Computed values

[rVV10] WMo2S3Se3 [P3m1], Ta substituting for Mo (next to 3 S and 3 Se), 1 in 8: substitution energy = -0.5 eV
[GW (G0W0 from r2SCAN)] pyrite-type N2Si, Pt_Si center, 1 in every 8 substituted: computed widest gap near the Fermi level = 5.119 eV, computed gap between filled and empty levels = 5.119 eV
[HSE06] Ba2Cu2O3S [Fmmm]: bulk modulus = 84 GPa
[GGA-PBEsol] BaCuMnSe3 (barium copper manganese selenide) [Cmcm], (110) facet, 3.8 Å thick film: electron affinity = 4.3 eV
[r2SCAN+D3(BJ)] UTcC2 (uranium technetium carbide) [Pnma], (001) facet, 5.5 Å thick film: surface energy = 3.1 J/m²
[HSE06] AsBr5Cs2 [I4mm], Ba_Cs center, 1 in every 8 substituted (remark: doubtful: a missing or small moment may come from starting with too little spin, or none): substitution energy = -0.3 eV
[GW (G0W0 from r2SCAN)] ordered MoSe1.75S0.25 [R3m], 2D sheet, 1L: computed smallest direct gap = 2.401 eV
[BLYP] inverse spinel nickel manganite [Imma], neutral V_O center (next to 3 Mn and 1 Ni), 28-atom supercell, referenced to the pure elements (remark: doubtful: it includes the strain energy of another functional's geometry): formation energy = 3.8 eV
[LDA] ordered HfS1.25Te0.75 [Pm], neutral V_S center (site 1 of 5), 24-atom supercell, referenced to the pure elements (remark: doubtful: it includes the strain energy of another functional's geometry): formation energy = 4.8 eV
[HSE03] intermetallic ZrV4W [F-43m], neutral vanadium on the Zr site, supercell of 24 atoms: density of states within about 0.4 eV of the Fermi level = 0.959 states/eV per atom
[PET-MAD-S 1.6 (machine-learned potential)] ordered In0.8Al0.2N [Cm]: bulk modulus = 149 GPa
[PET-OMat-S (machine-learned potential)] Ge5TeY8 [I-4], neutral Te_i center, 28-atom supercell, referenced to the pure elements: formation energy = 0.7 eV
[r²SCAN] intermetallic ZrAg2(100) surface [I4/mmm], 7.0 Å thick film: surface energy = 1.7 J/m²
[LDA] fluorite-type In2Pt: density of states within about 0.4 eV of the Fermi level = 0.391 states/eV per atom
[r2SCAN+rVV10] intermetallic VZn7 [Fm-3m], Hf_V center, 1 in every 4 substituted: substitution energy = -0.1 eV
[rVV10] VPtSe4 (vanadium platinum selenide) [C2/m]: formation energy = -0.4 eV per atom
[r²SCAN] intermetallic Cu3Sn [I4/mmm], Li_Cu center (site 2 of 2), 1 in every 24 substituted: lattice constant a = 3.894 Å, lattice constant c = 7.424 Å, mean distance from the doped site to its 12 nearest neighbours = 2.733 Å, change in volume per atom = 0.366 %
[HSE06] BeHg3Te4 (beryllium mercury telluride) [I-42m], (100) facet, 12.6 Å thick film (remark: doubtful: the cells may differ in a second way, such as a distortion that only some of them made, so their differences needn't come from the stated change): mean distance to the nearest neighbour = 2.686 Å, distance between the film's outermost nuclei = 13.59 Å, shortest distance between two atoms = 2.431 Å
[GGA-PBEsol] intermetallic FeZn2(001) surface [Cmcm], 8.4 Å thick film: surface energy = 1.5 J/m²
[r2SCAN+D3(BJ)-ATM] Ca4Al6O13 (tetracalcium trialuminate) [I-43m], Y_Ca center, 1 in every 8 substituted: computed widest gap near the Fermi level = 4.266 eV, computed gap between filled and empty levels = 0.000 eV
[HSE06] Ni4In6BiSb (nickel indium bismuth antimonide) [Amm2]: computed band gap = 0.0 eV
[PET-MAD-S 1.6 (machine-learned potential)] HfZr3Re8 [P3m1]: volume = 17 Å³ per atom
[optB88-vdW] NbW2MoS8 (niobium tungsten molybdenum sulfide) [Imm2]: density of states within about 0.4 eV of the Fermi level = 0.295 states/eV per atom
[PBEsol+DMFT] MgV2O5 (magnesium vanadium oxide) [Cmcm]: largest lasting moment of a d shell in the paramagnet = 1.017 μB, largest instantaneous moment of a d shell = 1.592 μB